Formula & Symmetry & Case & Functional & E_vac − E_CBM [eV] \\
\hline
CdZn3S4 & P-43m & (210) surface, ending in Cd (out of CdZn) over S, half a plane of Zn and S, from the bulk band edges & HSE06 & 3.10 \\
RuSr4O6(01-12) & R-3c & O termination above 2 Sr, from the bulk band edges & HSE06 & 1.99 \\
BaHfP2O8(001) & C2/m & a half-occupied layer of Ba termination above O, from the bulk band edges & HSE06 & -1.35 \\
CuZn2GaS4 & I-42m & (101) surface, ending in half a plane of Cu over S, from the bulk band edges & HSE06 & 3.54 \\
GaInZnO4(110) & Cmcm & ZnGa termination above O, from the bulk band edges & r2SCAN & 4.87 \\
V2O5H2(20-1) & C2/m & a half-occupied layer of O termination above H, from the bulk band edges & r2SCAN+U+rVV10 & 5.88 \\
Sc2GeO5(10-1) & C2/c & O termination above ScO, from the bulk band edges & r2SCAN & 2.90 \\
ordered AgIn0.5Al0.5Se2(101) & I-4 & Ag termination above Se, from the bulk band edges & r2SCAN+rVV10 & 4.64 \\
Ba2SrAs4 & Fdd2 & (101) surface, ending in As over As and 2 Ba, from the bulk band edges & HSE06 & 2.37 \\
ordered Sr0.25Ca0.75F2(110) & Pm-3m & SrCaF4 termination above Ca2F4, from the bulk band edges & HSE06 & -0.82 \\
InMg2CuSe4(001) & Cm & Mg termination above Se, from the bulk band edges & HSE06 & 3.92 \\
BaCo2P2O8(0001) & R-3 & Co termination above 3 O, from the bulk band edges & r2SCAN+U & 3.72 \\
CdSO4(112) & Cmcm & O termination above O and O, from the bulk band edges & r2SCAN & 4.39 \\
InMoO4 & P21/c & (001) surface, ending in O over O and Mo, from the bulk band edges & HSE06 & 4.82 \\
AlCdAgTe3(010) & Cm & AlCdAgTe3 termination above AlCdAgTe3, from the bulk band edges & r2SCAN+rVV10 & 4.10 \\
NiAgF3(001) & Cmcm & AgF termination above F, from the bulk band edges & r2SCAN+U & 4.11 \\